Simulation summary

Crystal & Space group & Functional & Remark & Mean electron effective mass [electron masses] \\
\hline
tetragonal Cu$_{2}$InAlS$_{4}$ & I$\bar{4}$2m, #121 & DFT (r2SCAN) & - & 0.20 \\
tetragonal Sr$_{3}$Ga$_{2}$O$_{6}$ & I4/mmm, #139 & optPBE-vdW & - & 0.32 \\
Cs$_2$F$_4$InRb & No. 10 & PBEsol+D3(BJ) & - & 0.59 \\
RbBaSb & F-43m & hybrid DFT (HSE06) & - & 0.23 \\
rhombohedral CsNaS & R$\bar{3}$m, #166 & DFT (PBEsol) & - & 0.32 \\
Ga2Si2O7 & C2/m & DFT (LDA) & - & 0.39 \\
CuGaSTe & I212121 & DFT (PBEsol) & doubtful: the gap is so narrow that the bands may be inverted & 0.06 \\
Au2Ga2S3Se & C2 & DFT (PBEsol) & - & 0.19 \\
tetragonal KLi$_{2}$AsS$_{4}$ & I$\bar{4}$2m, #121 & DFT (LDA) & - & 0.50 \\
Cs4SSe & R-3m & DFT (PBEsol) & - & 0.33 \\
monoclinic Rb$_{4}$AuBr$_{2}$Cl & P2/m, #10 & TASK & doubtful & 1.10 \\
monoclinic ZnN$_{6}$ & C2, #5 & MGGAC & doubtful & 1.43 \\
tetragonal Na$_{2}$YGaS$_{4}$ & I$\bar{4}$, #82 & DFT (r2SCAN) & - & 0.77 \\
Ca3Mg3N4 & C2 & DFT (r2SCAN) & - & 0.20 \\
monoclinic ScTeBr & C2/m, #12 & BEEF-vdW & - & 1.44 \\
orthorhombic Al$_{5}$As$_{4}$Sb & Imm2, #44 & v2-sregTM & - & 0.33 \\